With LAK on r²SCAN geometries, we obtain for an O atom (bonded to 1 In and 3 Zn; 3.38 Å from the defect) at interstitial H (charge +1; as a hydroxyl; nearest metals In at 2.6 Å, In at 2.7 Å, Zn at 3.0 Å, Zn at 3.6 Å and Zn at 3.8 Å) in a-InGaZnO₄ (low density, 4.75 g/cc) (remark: such values missed their lab check; a learned potential made the glass) a ¹⁷O quadrupolar coupling constant C_Q of -3.14 MHz.